First-principles data

Calculations on a (0001) slab of hexagonal Mg6CdIn (P-6m2) with RPBE yield an adsorption energy of H by RPBE of -0.04 eV. With RPBE, we obtain for a (010) slab of orthorhombic YHgCd2 (Cmcm) an adsorption energy of H by RPBE of 0.17 eV. Calculations on a (0001) slab of hexagonal InHf3N2 (P63/mmc) (slab: large) with RPBE yield an adsorption energy of H by RPBE of -1.20 eV. With RPBE, we obtain for the (111) surface of Pd3Pb (Pm-3m) an adsorption energy of H by RPBE of -0.51 eV. With RPBE, we obtain for a (001) slab of orthorhombic WRh (Pmma) an adsorption energy of H by RPBE of -0.544 eV. With RPBE, we obtain for Sc3Ni7Si4 (C2/m) an adsorption energy of H by RPBE of -0.55 eV. With RPBE, we obtain for a (311) slab of orthorhombic TaOsB (Pmma) an adsorption energy of H by RPBE of -0.85 eV, an adsorption energy of N by RPBE of -1.51 eV and an adsorption energy of H less that of N by RPBE of 0.66 eV. Calculations on the (100) surface of Ta4SiTe4 (Pbam) with RPBE yield an adsorption energy of H by RPBE of 0.88 eV. With RPBE, we obtain for a (001) slab of tetragonal Ta4MoC4 (I4/m) an adsorption energy of H by RPBE of -0.28 eV. Calculations on a (010) slab of orthorhombic Mg2Rh3In (Cmmm) (slab: large) with RPBE yield an adsorption energy of H by RPBE of -0.81 eV, an adsorption energy of CO by RPBE of -2.16 eV and an adsorption energy of H less that of CO by RPBE of 1.35 eV. Calculations on the (11-20) surface of IrO3 (R-3c) with RPBE (remark: relaxed again to a volume 8% larger than its try's) yield an adsorption energy of H by RPBE of -1.18 eV. Calculations on a (11-20) slab of hexagonal Ta2Mn3Si (P63/mmc) with RPBE yield an adsorption energy of H by RPBE of -0.77 eV. With RPBE, we obtain for a (110) slab of cubic ScHfRu2 (Fm-3m) an adsorption energy of H by RPBE of -0.89 eV. With RPBE, we obtain for orthorhombic Sm2Cu2Tl (Cmmm) an adsorption energy of H by RPBE of -0.48 eV. Calculations on a (101) slab of tetragonal NiAuIn4 (P4/mmm) with RPBE (remark: relaxed again to a volume 8% larger than its try's) yield an adsorption energy of H by RPBE of -0.011 eV, an adsorption energy of CO by RPBE of -0.93 eV and an adsorption energy of H less that of CO by RPBE of 0.92 eV. With RPBE, we obtain for a (112) slab of tetragonal BaAgTl3 (I4mm) (remark: relaxed again to a volume 11% larger than its try's) an adsorption energy of H by RPBE of 0.17 eV. With RPBE, we obtain for a (100) slab of monoclinic YIrO4 (P21/c) an adsorption energy of H by RPBE of -1.38 eV, an adsorption energy of CH3 by RPBE of 0.06 eV and an adsorption energy of H less that of CH3 by RPBE of -1.45 eV. Calculations on a (101) slab of orthorhombic PtSi2 (Pnnm) with RPBE yield an adsorption energy of H by RPBE of 0.103 eV, an adsorption energy of CO by RPBE of -0.87 eV and an adsorption energy of H less that of CO by RPBE of 0.97 eV. With RPBE, we obtain for rhombohedral Li3Mg4In (R-3m) an adsorption energy of H by RPBE of -0.325 eV, an adsorption energy of CO by RPBE of -0.28 eV and an adsorption energy of H less that of CO by RPBE of -0.05 eV. Calculations on a (10-10) slab of hexagonal CeCo3Cu2 (P6/mmm) with RPBE yield an adsorption energy of H by RPBE of -0.86 eV. With RPBE, we obtain for the (100) surface of Fe5Co4Ge (C2/m) an adsorption energy of H by RPBE of -0.39 eV, an adsorption energy of CH3 by RPBE of 0.51 eV and an adsorption energy of H less that of CH3 by RPBE of -0.89 eV. With RPBE, we obtain for a (001) slab of tetragonal Eu2CoAl4Si2 (I4/mmm) an adsorption energy of H by RPBE of 0.36 eV. With RPBE, we obtain for a (100) slab of orthorhombic Lu2Mo3O12 (Pbcn) an adsorption energy of H by RPBE of 0.94 eV. With RPBE, we obtain for a (101) slab of orthorhombic ZrCuSn (Pnma) an adsorption energy of H by RPBE of -0.76 eV. With RPBE, we obtain for a (111) slab of cubic GdPd3 (Pm-3m) an adsorption energy of H by RPBE of -0.60 eV. Calculations on a (101) slab of orthorhombic YNiSi (Pnma) with RPBE yield an adsorption energy of H by RPBE of -0.66 eV, an adsorption energy of CO by RPBE of -1.596 eV and an adsorption energy of H less that of CO by RPBE of 0.94 eV. With RPBE, we obtain for a (001) slab of orthorhombic ZrMnFe (Amm2) an adsorption energy of H by RPBE of -0.807 eV. Calculations on the (121) surface of Li4Pr3Ge4 (Immm) with RPBE yield an adsorption energy of H by RPBE of -0.32 eV, an adsorption energy of OH by RPBE of -1.67 eV and an adsorption energy of H less that of OH by RPBE of 1.35 eV. With RPBE, we obtain for a (001) slab of orthorhombic YNi5Zn7 (Imm2) an adsorption energy of H by RPBE of -0.49 eV, an adsorption energy of S by RPBE of -2.00 eV and an adsorption energy of H less that of S by RPBE of 1.52 eV. Calculations on a (010) slab of monoclinic Fe3CoGa (Cm) (slab: large) with RPBE yield an adsorption energy of H by RPBE of -0.60 eV, an adsorption energy of CH3 by RPBE of 0.58 eV and an adsorption energy of H less that of CH3 by RPBE of -1.18 eV. Calculations on a (110) slab of chalcopyrite InGaSb2 with RPBE yield an adsorption energy of H by RPBE of 0.72 eV. With RPBE, we obtain for the (001) surface of CaPd5Te (P4/mmm) an adsorption energy of H by RPBE of -0.57 eV, an adsorption energy of S by RPBE of -1.242 eV and an adsorption energy of H less that of S by RPBE of 0.67 eV.